| crystal | symmetry | method | average volume per atom [Å³ per atom] |
|---|---|---|---|
| In2AlLaO6 | No. 148 | r2SCAN+D3(BJ)-ATM | 13.8 |